[PBEsol] isolated Ti adatom on Ir(111) under 1.5% biaxial tensile strain (remark: the same calculation in r2SCAN+rVV10 missed its lab check on metal adatoms): adsorption energy relative to the free atom (negative = bound) = -7.335 eV
[rev-vdW-DF2] single Au atom adsorbed on monolayer 1T-PtS2 (remark: the same calculation in r2SCAN+rVV10 missed its lab check on metal adatoms): adsorption energy relative to the free atom (negative = bound) = -1.296 eV
[RPBE] a single Ni adatom on Rh(111) under 1.5% of biaxial compression (remark: the same calculation in r2SCAN+rVV10 missed its lab check on metal adatoms; functionals disagree on its spin): adsorption energy relative to the free atom (negative = bound) = -3.202 eV
[PBEsol] single Au atom adsorbed on Pd(100) (remark: the same calculation in r2SCAN+rVV10 missed its lab check on metal adatoms): adsorption energy relative to the free atom (negative = bound) = -3.637 eV